First-principles data

Task: estimate the rev-vdW-DF2 result for the band of the umbrella of CH3 bonded to N (one mode per cell) at the reacting site before the step O-Hf(C5H5)(NMe2)(OH)* + H2O → O-Hf(C5H5)(OH)2* + HNMe2 (earlier: HfCp(NMe2)3 binds at O-H and loses NMe2 as HNMe2, then H2O replaces the grafted group's NMe2 with OH, releasing HNMe2) on α-cristobalite SiO2(101) with 4.9 single silanols per nm² (1.6 nm² cell) (remark: such values missed their lab check in r2SCAN+rVV10).
Answer: harmonic vibrational wavenumber ν̃ 1394 cm^-1